DFT results

ordered Ca0.8Ba0.2Te (space group I4/mmm, no. 139) / GGA-PBEsol / hole conductivity effective mass (directional harmonic mean): 0.315 m0 / Voigt–Reuss–Hill shear modulus: 22.55 GPa / Hill Young's modulus EH: 56.46 GPa / C11: 65.63 GPa / C12: 34.93 GPa
Sn3HfO8 (space group P-4m2), at 2.5 GPa / GGA-PBEsol / minimum optical phonon frequency ω_min at the Γ point (imaginary modes negative): 40.87 cm⁻¹
LaScNi2Sn2 (space group P-3m1, no. 164), +1.5% shear, axes [11-20] and [0001] / HSE06 / DOS within ~0.2 eV of EF: 0.317 states/eV per atom / strain energy Es: 0.691 meV per atom / τ: 0.719 GPa
RbZnAuS2 (space group Cmme, no. 67) / GGA-PBEsol (remark: without LO-TO splitting) / top zone-centre optical mode: 336 cm⁻¹
RbCs2As (space group Fm-3m, no. 225) / AM05 (remark: doubtful: the gap is so narrow that the bands may be inverted) / hole conductivity effective mass (directional harmonic mean): 0.868 m0
VCo3Ga4 (space group P4/mmm) / GGA-PBEsol / minimum optical phonon frequency ω_min at the Γ point (imaginary modes negative): 93.30 cm⁻¹
Ba4PtP (space group P2/m), -0.5% biaxial strain in the (010) plane / MACE-MPA-0 (machine-learned potential) / V/N: 48.5 A^3/atom
LiSbF6 (space group Fm-3m, no. 225) / r2SCAN+D3(BJ)-ATM / electron band mass: 0.99 m0
Ta3AlC2 MAX phase, uniaxially strained by +1.5% along [0001], zero transverse strain / PET-OMAD-S (machine-learned potential) / strain energy Es: 3.215 meV per atom / stress along the uniaxial loading direction (positive for tension): 5.207 GPa
Ti4Al (space group I4/m) / r²SCAN / V/N: 16.8 A^3/atom
Rb3ClIBr (space group Imm2) / rev-vdW-DF2 (remark: doubtful: it includes the strain energy of another functional's geometry) / ΔE_mix vs. Immm Rb3ClBr2 and Immm Rb3ClI2: 5.422 meV per atom
alpha-KrF2, under 4 GPa / HSE06+D3 / minimum optical phonon frequency ω_min at the Γ point (imaginary modes negative): 180.0 cm⁻¹